Calculated properties

r2SCAN gives RbGaF3 (Fm-3m) a formation enthalpy of -2.74 eV atom⁻¹.
r2SCAN+U gives MnO4Sc2(100) surface (Fd-3m, #227) a γ_surf of 1.33 J/m².
HSE06 gives Mg2GeO4 (P4122) an ε_inf of 3.06, a frequency of the softest optical mode at the Brillouin-zone center of 145 1/cm and a highest phonon frequency at Γ with the non-analytical term correction of 777 1/cm.
r2SCAN predicts that LaSc3Ge2 (P4/nmm) has a maximum local magnetic moment of 0.30 μ_B, a saturation magnetic polarisation J_s of 0.16 T, a Fermi-level spin polarization magnitude of 78 % and an energetic preference for ferromagnetism over the lowest-lying alternative ordering of 4 meV per magnetic atom.